Calculated properties

Calculations on the neutral N vacancy (V<sub>N</sub>) (site 2 of 8) in ordered Sn<sub>1.5</sub>Ge<sub>1.5</sub>N<sub>4</sub> (space group Pm, no. 6) (28-atom supercell, elemental reference states) with DFT-PBEsol yield a defect formation energy of 1.8 eV. Calculations on the neutral Pd vacancy (V<sub>Pd</sub>) in ThCr2Si2-type BaPd<sub>2</sub>As<sub>2</sub> (25-atom supercell, elemental reference states) with DFT-PBEsol (remark: doubtful: it includes the strain energy of another functional's geometry) yield a defect formation energy of 1.0 eV. With r2SCAN+D3(BJ)-ATM, we obtain for a neutral Ta-on-Sc antisite in wolframite-type ScTaO4 (space group P2/c) (24-atom cell, from the pure elements) (remark: doubtful: it includes the strain energy of another functional's geometry) a defect formation energy of 4.9 eV. Calculations on the neutral Si vacancy (V<sub>Si</sub>) (site 1 of 2) in ordered Ge<sub>0.25</sub>Si<sub>0.75</sub>O<sub>2</sub> (space group Cmmm, no. 65) (24-atom supercell, elemental reference states) with DFT-PBEsol (remark: doubtful: it includes the strain energy of another functional's geometry) yield a defect formation energy of 13.8 eV. With SCAN, we obtain for a neutral O vacancy (site 3 of 4) in CdZn5O6 (space group R3) (24-atom cell, from the pure elements) (remark: doubtful: it includes the strain energy of another functional's geometry) a defect formation energy of 4.4 eV. With SCAN, we obtain for a neutral P self-interstitial (P<sub>i</sub>) in ordered GaP<sub>0.75</sub>As<sub>0.25</sub> (space group P-4m2, no. 115) (32-atom supercell, elemental reference states) (remark: doubtful: it includes the strain energy of another functional's geometry) a defect formation energy of 3.4 eV. With SevenNet-l3i5 (machine-learned potential), we obtain for the neutral F vacancy (V<sub>F</sub>) (site 1 of 3) in alpha-calcium pentafluoroaluminate (28-atom supercell, elemental reference states) a defect formation energy of 6.0 eV. With PET-OMAD-S (machine-learned potential), we obtain for a neutral Mg-on-Pd antisite (12-fold site) in MgPd5P (space group P4/mmm) (28-atom cell, from the pure elements) a defect formation energy of -0.1 eV. With DFT-PBE, we obtain for a neutral Ga antisite on the Al site (Ga<sub>Al</sub>) (site 1 of 3) in YGa<sub>2</sub>Al<sub>3</sub>N<sub>6</sub> (space group Cm, no. 8) (36-atom supercell, elemental reference states) a defect formation energy of 1.9 eV. With DFT-r2SCAN, we obtain for the neutral Li interstitial (Li<sub>i</sub>) in Ga<sub>2</sub>AlAs<sub>3</sub> (space group Cm, no. 8) (-1% biaxial (001) strain, 30-atom supercell, elemental reference states) (remark: doubtful: it includes the strain energy of another functional's geometry) a defect formation energy of 0.6 eV. Calculations on a neutral Hf vacancy (5-fold site) in Hf4CN2 (space group I-4m2) (35-atom cell, from the pure elements) with r2SCAN+rVV10 (remark: doubtful: it includes the strain energy of another functional's geometry) yield a defect formation energy of 4.6 eV. With PET-MAD-S 1.6 (machine-learned potential), we obtain for a neutral Se antisite on the W site (Se<sub>W</sub>) in TaWSe<sub>4</sub> (space group P-6m2, no. 187) (24-atom supercell, elemental reference states) (remark: doubtful: it includes the strain energy of another functional's geometry) a defect formation energy of 4.4 eV.